Q: What does r²SCAN give for Li3PaTi4O12 (space group Im-3, no. 204)?
A: The shortest Ti–O bond length is 1.94 Å, the shortest Li–O bond length is 2.07 Å and the shortest Pa–O bond length is 2.50 Å.

Q: What does HSE06 give for C18H10F2N2O4 (space group P-1, no. 2)?
A: The calculated band gap is 2.15 eV.

Task: estimate the r2SCAN shifted to the HSE06 gap result for Sr3Lu2O5Br2 (space group I4/mmm, no. 139).
Answer: absorption threshold for vertical transitions at α = 1 μm⁻¹ 5.52 eV, calculated absorption onset relative to the band gap 0.66 eV, absorption threshold for vertical transitions at α = 10 μm⁻¹ 6.22 eV, optical absorption coefficient for vertical transitions at a wavelength of 589 nm 0.00 per μm and ideal PCE at 0.5 μm absorber thickness (direct transitions only) 0.0 %

Task: estimate the r²SCAN result for NbCuIn (space group I4mm, no. 107).
Answer: avg. Im ε_inter for λ from 800 to 2500 nm 29